## glassy Ga2O3, Ga atom (bonded to 5 O; to 4 O without the defect; 2.37 Å from the defect) at interstitial H (charge -1; as a hydroxyl; nearest metals Ga at 2.4 Å, Ga at 2.4 Å, Ga at 2.5 Å, Ga at 2.8 Å and Ga at 3.2 Å)
LAK on r2SCAN geometries results
remark: such values missed their lab check; a learned potential made the glass; metals trap two of the electrons, and in HSE06 such forms are almost never as stable as charge +1; includes a lasting rearrangement of the glass
⁷¹Ga NMR quadrupolar coupling parameter C_Q: 19.5 MHz

## amorphous InGaZnO4 cooled from the melt at 270 K/ps, Ga atom (bonded to 5 O; 3.32 Å from the defect) at interstitial H (charge -1; as H on metal; nearest metals Ga at 1.6 Å, Zn at 2.5 Å, Zn at 2.8 Å, Ga at 3.1 Å and Ga at 3.2 Å)
LAK on r2SCAN geometries results
remark: such values missed their lab check; a learned potential made the glass; usually not the lowest form at this charge
⁷¹Ga NMR quadrupolar coupling parameter C_Q: -12.0 MHz